Simulation summary

With r2SCAN with HSE06 band edges, we obtain for S_F in orthorhombic SrMgF₄ (Cmc2₁, orthorhombic) (site 4a at 0 0.08 0.57) (remark: further charges may be stable) a charge-state transition level (+/3+) referenced to the VBM of 2.55 eV, a charge-state transition level (+/3+) under the CBM of 6.58 eV, a charge-state transition level (0/+) referenced to the VBM of 3.62 eV, a charge-state transition level (0/+) under the CBM of 5.51 eV, a charge-state transition level (−/0) referenced to the VBM of 4.50 eV and a charge-state transition level (−/0) under the CBM of 4.63 eV.